Computed values

r²SCAN gives BaReO4 in Cmcm a density of 7.71 g/cm³, an energy above competing phases of 53 meV/atom, a cohesive energy of 5.81 eV/atom and a states at Fermi level of 0.27 per eV per atom.
r²SCAN predicts that hexagonal Ni18SiSb17 in P-62m has a density of 8.63 g/cm³, an energy above competing phases of 22 meV/atom, a cohesive energy of 3.91 eV/atom and a states at Fermi level of 0.43 per eV per atom.